DFT results

| Formula | Method | Remark | Result |
|---|---|---|---|
| C (0001) [P6$_3$/mmc]/RbCl (100) [Fm$\bar{3}$m] interface | r²SCAN+rVV10 | this method failed a lab check: work of separation | work of separation (WoS) 0.220 J m-2 |
| Pm-3m TmIn3(100) on Fm-3m TaN(100) | r²SCAN+rVV10 | - | work of separation (WoS) 2.38 J m-2; shortest nearest-neighbour distance across the interface 2.35 Å; Φ(TmIn$_3$) − Φ(TaN) 0.443 eV |
| Bi$_{12}$GeO$_{20}$ (110) [I23]/Dy$_2$O$_3$ (110) [Ia$\bar{3}$] interface | r²SCAN+rVV10 | - | work of separation (WoS) 1.27 J m-2; shortest nearest-neighbour distance across the interface 2.18 Å; potential step due to the interface dipole 0.938 eV |
| LaN (100) [Fm$\bar{3}$m]/MoO$_3$ (100) [Pnma] interface | r²SCAN+rVV10 | - | work of separation (WoS) 1.14 J m-2; shortest nearest-neighbour distance across the interface 2.63 Å; potential step due to the interface dipole -3.57 eV |
| MoGe$_2$ (100) [Pnma]/Al (100) [Fm$\bar{3}$m] interface | r²SCAN+rVV10 | - | work of separation (WoS) 2.29 J m-2; shortest nearest-neighbour distance across the interface 2.41 Å; Φ(MoGe$_2$) − Φ(Al) 0.550 eV |
| I41/amd Sn(110) on Fm-3m ZrO2(111) | r²SCAN+rVV10 | this method failed a lab check: work of separation | work of separation (WoS) 0.423 J m-2 |
| BN (0001) [P6$_3$/mmc]/CaF$_2$ (111) [Fm$\bar{3}$m] interface | r²SCAN+rVV10 | - | work of separation (WoS) 0.281 J m-2; shortest nearest-neighbour distance across the interface 2.93 Å; potential step due to the interface dipole -0.247 eV |
| I41/a SrZnF4(101) on I-42d CuGaSe2(101) | r²SCAN+rVV10 | - | work of separation (WoS) 0.823 J m-2; shortest nearest-neighbour distance across the interface 1.83 Å; potential step due to the interface dipole 0.190 eV |